First-principles data

When 4H-SiC (P63mc) doped with 7.6×10²⁰ cm⁻³ Mg (1.56% of the Si sublattice) (neutral dopants periodically arranged on quasi-cubic sites (4 C neighbors, symmetry 3m), undoped lattice constants from r2SCAN, SOC omitted) is calculated with r2SCAN (remark: not checked against measurements; another form is close in energy, and other methods may prefer it; the valence band edge is ill-defined), the theoretical mean energy of the minority-spin in-gap impurity band above the valence band maximum is 0.28 eV, the theoretical low-energy edge of the spin-minority impurity band (IB) in the forbidden gap, measured from the VB top is 0.02 eV, the theoretical E_top − E_VBM of the minority-spin in-gap impurity band is 0.51 eV, the occupied fraction of the minority-spin impurity band in the gap is 33 %, the percentage magnesium character of the dopant-induced in-gap band in the minority spin channel is 5 % and the fraction of the minority-spin in-gap impurity band localized on the nearest neighbors of Mg is 43 %.